Formula & Case & Functional & Remark & Transition level above valence band of 4H-SiC (+1/0) [eV] \\
\hline
O on C's site with added H near the interface of nitrided SiO2 on the polar faces of 4H-SiC & nitrided SiO₂/4H-SiC interface 1 (Si face, (0001)), 3.3 Å into the 4H-SiC & r²SCAN & one site in one model; the same calculation in HSE06 missed its lab check & 2.38 \\